DFT results

Formula & Symmetry & Theory & Result & experiment \\
\hline
wurtzite CdS & P63mc & r²SCAN & high-frequency dielectric constant ε$_∞$ (r2SCAN) 5.39 & electronic permittivity 5.27 (298 K) \\
Fe$_2$Ba$_3$O$_6$ & I4/mmm, tetragonal & r²SCAN & bulk modulus 103 GPa & - \\